Calculated properties

GGA-PBEsol predicts that Ti$_{2}$PtSi$_{2}$ (space group P4/mbm) (remark: doubtful) has a resistivity ρ at 300 K of 98.5 μΩ·cm. GGA-PBEsol predicts that CsLiI$_{2}$ (space group P4/nmm) (uniaxial strain ε = +3% along [001]) has a volume per atom of 40.8 Å³ per atom. HSE gives Sc$_{2}$TiGaO (space group P4/mmm) a DOS within ~0.2 eV of E$_{F}$ of 0.456 states/eV per atom, a spin polarisation in the vicinity of the Fermi level of -1.83 %, a Hill shear modulus of 65.55 GPa, a polycrystalline Young's modulus (Hill) of 164.7 GPa, an elastic constant C$_{11}$ of 212.5 GPa and an elastic constant C$_{12}$ of 34.45 GPa. r²SCAN predicts that Al$_{2}$NP (space group P3m1) (biaxially strained by -0.5% in the (0001) plane) has an E$_{strained}$ − E$_{unstrained}$ of 0.588 meV atom⁻¹ and an avg. in-plane stress (+ = tension) of -1.200 GPa.